At the level of a collision-limit estimate on CCSD(T)//PBE0-D3(BJ), the gas-phase reaction Pt(CO)3(PH3) → Pt(CO)2(PH3) + CO (remark: not checked against measurements) shows a log₁₀ of the upper-bound high-pressure-limit rate coefficient in s⁻¹ at 200 °C of 12.5. At the level of a collision-limit estimate on ωB97M(2)//PBE0-D3(BJ), the gas-phase reaction TiI(OMe)3 → Ti(OMe)3 + I (remark: not checked against measurements) shows a log₁₀ of the upper-bound high-pressure-limit rate coefficient in s⁻¹ at 200 °C of -13.8, a log₁₀ of the upper-bound high-pressure-limit rate coefficient in s⁻¹ at 300 °C of -8.4 and a log₁₀ of the upper-bound high-pressure-limit rate coefficient in s⁻¹ at 400 °C of -4.5. According to a collision-limit estimate on ωB97M-V//PBE0-D3(BJ), the gas-phase reaction Ti(OH)(OMe)3 → Ti(OMe)3 + OH (remark: not checked against measurements) has a log₁₀ of the upper-bound high-pressure-limit rate coefficient in s⁻¹ at 200 °C of -28.7, a log₁₀ of the upper-bound high-pressure-limit rate coefficient in s⁻¹ at 300 °C of -20.5 and a log₁₀ of the upper-bound high-pressure-limit rate coefficient in s⁻¹ at 400 °C of -14.8. At the level of a collision-limit estimate on PBE0-D3(BJ), the gas-phase reaction [AlCl2(OAc)]2 → 2 AlCl2(OAc) (remark: not checked against measurements) shows a log₁₀ of the upper-bound high-pressure-limit rate coefficient in s⁻¹ at 200 °C of 2.8, a log₁₀ of the upper-bound high-pressure-limit rate coefficient in s⁻¹ at 300 °C of 5.7 and a log₁₀ of the upper-bound high-pressure-limit rate coefficient in s⁻¹ at 400 °C of 7.7. According to a collision-limit estimate on r²SCAN-D4//PBE0-D3(BJ), the gas-phase reaction [Zr(SiH3)4]2 → 2 Zr(SiH3)4 (remark: not checked against measurements; a species has a lower, rearranged form) has a log₁₀ of the upper-bound high-pressure-limit rate coefficient in s⁻¹ at 200 °C of -21.7, a log₁₀ of the upper-bound high-pressure-limit rate coefficient in s⁻¹ at 300 °C of -13.7 and a log₁₀ of the upper-bound high-pressure-limit rate coefficient in s⁻¹ at 400 °C of -8.2. According to a collision-limit estimate on ωB97M-V//PBE0-D3(BJ), the gas-phase reaction GeMe3(OAc) → GeMe3 + OAc (remark: not checked against measurements) has a log₁₀ of the upper-bound high-pressure-limit rate coefficient in s⁻¹ at 200 °C of -29.1. At the level of a collision-limit estimate on CCSD(T)//PBE0-D3(BJ), the gas-phase reaction InMe2(OAc) → InMe2 + OAc (remark: not checked against measurements; the program warned about an electronic state) shows a log₁₀ of the upper-bound high-pressure-limit rate coefficient in s⁻¹ at 200 °C of -30.8, a log₁₀ of the upper-bound high-pressure-limit rate coefficient in s⁻¹ at 300 °C of -22.0 and a log₁₀ of the upper-bound high-pressure-limit rate coefficient in s⁻¹ at 400 °C of -15.9. According to a collision-limit estimate on ωB97M(2)//PBE0-D3(BJ), the gas-phase reaction CaMe2 → CaMe + Me (remark: not checked against measurements) has a log₁₀ of the upper-bound high-pressure-limit rate coefficient in s⁻¹ at 200 °C of -6.5, a log₁₀ of the upper-bound high-pressure-limit rate coefficient in s⁻¹ at 300 °C of -2.6 and a log₁₀ of the upper-bound high-pressure-limit rate coefficient in s⁻¹ at 400 °C of 0.2. At the level of a collision-limit estimate on ωB97M(2)//PBE0-D3(BJ), the gas-phase reaction AlMeCl2(PH3) → AlMeCl2 + PH3 (remark: not checked against measurements) shows a log₁₀ of the upper-bound high-pressure-limit rate coefficient in s⁻¹ at 200 °C of 11.1, a log₁₀ of the upper-bound high-pressure-limit rate coefficient in s⁻¹ at 300 °C of 12.2 and a log₁₀ of the upper-bound high-pressure-limit rate coefficient in s⁻¹ at 400 °C of 13.0. At the level of a collision-limit estimate on PBE0-D3(BJ), the gas-phase reaction Mg(hmds)2 → Mg(hmds) + hmds (hmds: bis(trimethylsilyl)amido) (remark: not checked against measurements) shows a log₁₀ of the upper-bound high-pressure-limit rate coefficient in s⁻¹ at 200 °C of -24.1, a log₁₀ of the upper-bound high-pressure-limit rate coefficient in s⁻¹ at 300 °C of -16.3 and a log₁₀ of the upper-bound high-pressure-limit rate coefficient in s⁻¹ at 400 °C of -10.8. At the level of a collision-limit estimate on r²SCAN-D4//PBE0-D3(BJ), the gas-phase reaction ZrEt(OMe)3 → Zr(OMe)3 + Et (remark: not checked against measurements) shows a log₁₀ of the upper-bound high-pressure-limit rate coefficient in s⁻¹ at 400 °C of 0.3.